DFT results

Task: estimate the r2SCAN on HSE06 geometries result for Hf on Al's site next to a vacancy of N in wurtzite AlN in P63mc (charge +1, spin 1/2, about Cs symmetry, nucleus: N with 4 Al at 1.86 to 1.91 Å, 4.23 Å from the atom with the most spin, mean of 2 alike).
Answer: C_Q(¹⁴N) 0.29 MHz and Voronoi spin population of the atom 0.008 electrons

Q: What does r2SCAN on HSE06 geometries give for the Be_B–C_N center in c-BN (charge -1, spin 1/2, about C3v symmetry, nucleus: N with 3 B at 1.53 Å and 1 Be at 1.63 Å, 2.76 Å from the atom with the most spin, mean of 3 alike)?
A: The C_Q(¹⁴N) is -2.04 MHz and the Voronoi spin population of the atom is 0.024 electrons.